formula, space group, system, theory, result
ZrTa2N3, P-3m1, -, PET-OMAD-S (machine-learned potential), second-order elastic constant C44 191.2 GPa
SnCO4, I-4, -, MACE-MPA-0+D3(BJ) (machine-learned potential), second-order elastic constant C44 11.88 GPa; Poisson's ratio (Voigt–Reuss–Hill average) 0.341; v_L (polycrystal) 3.573 km/s; transverse elastic wave velocity in the polycrystal 1.755 km/s; θ_D from elastic constants 250.7 K
WSe3 (tungsten triselenide), P6/mmm, -, PET-OMAD-S (machine-learned potential), second-order elastic constant C44 9.94 GPa
Pb2ZrTiO6, P4/mmm, started as P4/mmm, MACE-MPA-0 (machine-learned potential), second-order elastic constant C44 70.61 GPa; Poisson's ratio (Voigt–Reuss–Hill average) 0.295; v_L (polycrystal) 5.872 km/s; transverse elastic wave velocity in the polycrystal 3.167 km/s; θ_D from elastic constants 439.9 K